Simulation summary

[PET-OMAD-S+D3(BJ) (machine-learned potential)] HgZnSeTe [R3m], +2.4% biaxial strain in the (0001) plane: volume = 28.1 A^3/atom
[DFT (r2SCAN)] intermetallic TaNbBi₂ [Imm2]: modulus of rigidity (Hill average) = 42.94 GPa, polycrystalline Young's modulus (Hill) = 115.2 GPa, Poisson's ratio (Hill) = 0.341, polycrystalline longitudinal sound velocity = 3.769 km s⁻¹, v_t (polycrystal) = 1.851 km s⁻¹, Debye temperature Θ_D from the average sound velocity = 217.9 K
[PBEsol+U] SrCeO₃ (strontium cerium oxide) [P3m1], -3% biaxial strain in the (0001) plane: volume = 14.7 A^3/atom
[PBE+D3(BJ)] MoSeTe [P-6m2], P-6m2 order with 0% unlike pairs: a-axis lattice constant = 3.384 Å, c-axis lattice parameter = 13.21 Å, mass density = 7.673 g/cm^3, average nearest-neighbor distance = 2.625 Å